First-principles data

r2SCAN + SOC run on K2PtBr4 (P4/mmm) finished: spin splitting ΔE_VB = 0.00 meV, k-linear spin-splitting coefficient of the valence band = 0.00 eV Å, conduction-band spin splitting Δ_c = 0.00 meV, SOC-induced spin-splitting parameter α (conduction band) = 0.00 eV Å
r2SCAN + SOC run on Br3 Cl2 Li2 Na3 (I4/mmm, No. 139) finished: spin splitting ΔE_VB = 0.00 meV, k-linear spin-splitting coefficient of the valence band = 0.00 eV Å, conduction-band spin splitting Δ_c = 0.00 meV, SOC-induced spin-splitting parameter α (conduction band) = 0.00 eV Å
r2SCAN + SOC run on Ce1 N4 Th2 (Pbam, No. 55) finished: spin splitting ΔE_VB = 0.00 meV, k-linear spin-splitting coefficient of the valence band = 0.00 eV Å, conduction-band spin splitting Δ_c = 0.00 meV, SOC-induced spin-splitting parameter α (conduction band) = 0.00 eV Å
r2SCAN + SOC run on Ca1 O3 Pt1 (R-3, No. 148) finished: spin splitting ΔE_VB = 0.00 meV, k-linear spin-splitting coefficient of the valence band = 0.00 eV Å, conduction-band spin splitting Δ_c = 0.00 meV, SOC-induced spin-splitting parameter α (conduction band) = 0.00 eV Å
r2SCAN + SOC run on ordered Ba1.5Ca0.5Sn (Ibam, No. 72) finished: spin splitting ΔE_VB = 0.00 meV, k-linear spin-splitting coefficient of the valence band = 0.00 eV Å, conduction-band spin splitting Δ_c = 0.00 meV, SOC-induced spin-splitting parameter α (conduction band) = 0.00 eV Å
r2SCAN + SOC run on (C4H6O2N2)(C4H4O4) (P-1, No. 2) finished: spin splitting ΔE_VB = 0.00 meV, k-linear spin-splitting coefficient of the valence band = 0.00 eV Å, conduction-band spin splitting Δ_c = 0.00 meV, SOC-induced spin-splitting parameter α (conduction band) = 0.00 eV Å
r2SCAN + SOC run on Cl6 Cs1 Rb2 Sc1 (P21/c, No. 14) finished: spin splitting ΔE_VB = 0.00 meV, k-linear spin-splitting coefficient of the valence band = 0.00 eV Å, conduction-band spin splitting Δ_c = 0.00 meV, SOC-induced spin-splitting parameter α (conduction band) = 0.00 eV Å
r2SCAN + SOC run on Cs2LiLaF6 (Fm-3m) finished: spin splitting ΔE_VB = 0.00 meV, k-linear spin-splitting coefficient of the valence band = 0.00 eV Å, conduction-band spin splitting Δ_c = 0.00 meV, SOC-induced spin-splitting parameter α (conduction band) = 0.00 eV Å
r2SCAN + SOC run on ordered InBr0.6Cl0.4 (C2/m, No. 12) finished: spin splitting ΔE_VB = 0.00 meV, k-linear spin-splitting coefficient of the valence band = 0.00 eV Å, conduction-band spin splitting Δ_c = 0.00 meV, SOC-induced spin-splitting parameter α (conduction band) = 0.00 eV Å
r2SCAN + SOC run on In4SiS4 (Cc) finished: spin splitting ΔE_VB = 21 meV, conduction-band spin splitting Δ_c = 14 meV
r2SCAN + SOC run on ordered Ba0.25Sr0.75Cl2 (I4/mmm, No. 139) finished: spin splitting ΔE_VB = 0.00 meV, k-linear spin-splitting coefficient of the valence band = 0.00 eV Å, conduction-band spin splitting Δ_c = 0.00 meV, SOC-induced spin-splitting parameter α (conduction band) = 0.00 eV Å
r2SCAN + SOC run on Cd1 H1 I1 S1 (Pmn21, No. 31) finished: spin splitting ΔE_VB = 56 meV, k-linear spin-splitting coefficient of the valence band = 0.66 eV Å, conduction-band spin splitting Δ_c = 23 meV, SOC-induced spin-splitting parameter α (conduction band) = 0.56 eV Å
r2SCAN + SOC run on P14 Sr3 (P21/c, No. 14) finished: spin splitting ΔE_VB = 0.00 meV, k-linear spin-splitting coefficient of the valence band = 0.00 eV Å, conduction-band spin splitting Δ_c = 0.00 meV, SOC-induced spin-splitting parameter α (conduction band) = 0.00 eV Å
r2SCAN + SOC run on C2 Fr1 O6 Sc1 (C2/c, No. 15) finished: spin splitting ΔE_VB = 0.00 meV, k-linear spin-splitting coefficient of the valence band = 0.00 eV Å, conduction-band spin splitting Δ_c = 0.00 meV, SOC-induced spin-splitting parameter α (conduction band) = 0.00 eV Å
r2SCAN + SOC run on C24H20Br2O6 (P-1, No. 2) finished: spin splitting ΔE_VB = 0.00 meV, k-linear spin-splitting coefficient of the valence band = 0.00 eV Å, conduction-band spin splitting Δ_c = 0.00 meV, SOC-induced spin-splitting parameter α (conduction band) = 0.00 eV Å
r2SCAN + SOC run on Bi4MgO9 (P2/c) finished: spin splitting ΔE_VB = 0.00 meV, k-linear spin-splitting coefficient of the valence band = 0.00 eV Å, conduction-band spin splitting Δ_c = 0.00 meV, SOC-induced spin-splitting parameter α (conduction band) = 0.00 eV Å
r2SCAN + SOC run on C9H6S2 (P-1) finished: spin splitting ΔE_VB = 0.00 meV, k-linear spin-splitting coefficient of the valence band = 0.00 eV Å, conduction-band spin splitting Δ_c = 0.00 meV, SOC-induced spin-splitting parameter α (conduction band) = 0.00 eV Å
r2SCAN + SOC run on C9H12ClN (P-1, No. 2) finished: spin splitting ΔE_VB = 0.00 meV, k-linear spin-splitting coefficient of the valence band = 0.00 eV Å, conduction-band spin splitting Δ_c = 0.00 meV, SOC-induced spin-splitting parameter α (conduction band) = 0.00 eV Å
r2SCAN + SOC run on K2ZrW3O12 (R-3m) finished: spin splitting ΔE_VB = 0.00 meV, k-linear spin-splitting coefficient of the valence band = 0.00 eV Å, conduction-band spin splitting Δ_c = 0.00 meV, SOC-induced spin-splitting parameter α (conduction band) = 0.00 eV Å
r2SCAN + SOC run on Br3 F1 Pd1 Rb2 (Amm2, No. 38) finished: spin splitting ΔE_VB = 12 meV, k-linear spin-splitting coefficient of the valence band = 0.11 eV Å, conduction-band spin splitting Δ_c = 0.00 meV
r2SCAN + SOC run on Ag1 Ba1 La1 S2 Te1 (Cmcm, No. 63) finished: spin splitting ΔE_VB = 0.00 meV, k-linear spin-splitting coefficient of the valence band = 0.00 eV Å, conduction-band spin splitting Δ_c = 0.00 meV, SOC-induced spin-splitting parameter α (conduction band) = 0.00 eV Å
r2SCAN + SOC run on magnesium selenide (Pmmn, No. 59) finished: spin splitting ΔE_VB = 0.00 meV, k-linear spin-splitting coefficient of the valence band = 0.00 eV Å, conduction-band spin splitting Δ_c = 0.00 meV, SOC-induced spin-splitting parameter α (conduction band) = 0.00 eV Å
r2SCAN + SOC run on Br2 Hf1 I4 Tl2 (C2/m, No. 12) finished: spin splitting ΔE_VB = 0.00 meV, k-linear spin-splitting coefficient of the valence band = 0.00 eV Å, conduction-band spin splitting Δ_c = 0.00 meV, SOC-induced spin-splitting parameter α (conduction band) = 0.00 eV Å
r2SCAN + SOC run on C14H12Cl2O2 (P-1, No. 2) finished: spin splitting ΔE_VB = 0.00 meV, k-linear spin-splitting coefficient of the valence band = 0.00 eV Å, conduction-band spin splitting Δ_c = 0.00 meV, SOC-induced spin-splitting parameter α (conduction band) = 0.00 eV Å